AlGaSb2 (space group P-4m2) by revTPSS => computed lowest direct bandgap 0.646 eV
SnCdO2 (space group P4mm), under 2 GPa by CHGNet 0.3.0+D3(BJ) (machine-learned potential) (remark: doubtful: it relaxed to a cell whose proportions differ from the given one's by over 8%) => wavenumber of the lowest-lying optical phonon at the Brillouin zone centre (negative if imaginary) 94.65 cm⁻¹
InSrLi3Te4 (space group P-43m) by SevenNet-0+D3(BJ) (machine-learned potential) (remark: without LO-TO splitting) => highest phonon wavenumber at q = 0 (without LO–TO splitting) 330 cm⁻¹
NbTaO5 (space group Pmn2_1), +1.5% equibiaxial strain in (010), other strain components zero by PET-MAD-S 1.6+D3(BJ) (machine-learned potential) => E_strain 8.907 meV per atom, mean in-plane normal stress in the tension-positive convention 6.639 GPa
Cu2AgAl (space group P2/m) by DFT-PBE => formation energy from the elements -0.04 eV per atom
tin diselenide, ultrathin sheet, +2% equibiaxial in-plane strain by PBEsol+D3(BJ) => VBM depth below vacuum 6.25 eV
ZrHfCN (space group R3m) by rev-vdW-DF2 (remark: doubtful: it includes the strain energy of another functional's geometry) => formation energy from the elements -1.59 eV per atom
Si5GeN8 (space group Cc), -2.4% [100] uniaxial strain by PET-MAD-S 1.6 (machine-learned potential) => E_strain 6.284 meV per atom, uniaxial stress σ (positive in tension) -7.778 GPa